DFT (r2SCAN) gives a chemically disordered alloy of Co0.25Fe0.75Pt (P4/mmm) a mixing energy of -20.5 meV/atom, an interaction parameter of -0.218 eV per shared site, a net spin moment of 1.66 μB/atom, a density of 15.14 g/cm³ and a volume above Vegard's law of 0.3 %. DFT (r2SCAN) gives a chemically disordered alloy of SrY1.25Gd0.75O4 (Pnma) a mixing energy of 1.1 meV/atom, an interaction parameter of 0.017 eV per shared site, a net spin moment of 0.00 μB/atom, a density of 6.09 g/cm³ and a volume above Vegard's law of 0.0 %. DFT (r2SCAN) predicts that a random alloy of Sc0.5Mg0.5S (Fm-3m) has a mixing energy of 50.3 meV/atom, an interaction parameter of 0.403 eV per shared site, a density of 3.13 g/cm³ and a volume above Vegard's law of 0.4 %. DFT (r2SCAN) predicts that a chemically disordered alloy of Sn0.375Zr0.625O2 (Pbcn) has a mixing energy of 36.9 meV/atom, an interaction parameter of 0.473 eV per shared site, a density of 6.04 g/cm³ and a volume above Vegard's law of 3.2 %.